r2SCAN+rVV10 gives C₁₂H₈O₂ [P2₁/c] a C 2p electron count per atom (filled states) of 2.7, a DOS-weighted average of E − E_VBM over occupied C 2p states of -4.74 eV, a H 1s electron count per atom (filled states) of 0.7, a DOS-weighted average of E − E_VBM over occupied H 1s states of -5.67 eV, an O 2p electron count per atom (filled states) of 4.6 and a DOS-weighted average of E − E_VBM over occupied O 2p states of -2.87 eV.
DFT (r2SCAN) gives Ti₃VAl₂C₂ [P3m1] a C 2p electron count per atom (filled states) of 3.3 and a DOS-weighted average of E − EF over occupied C 2p states of -3.70 eV.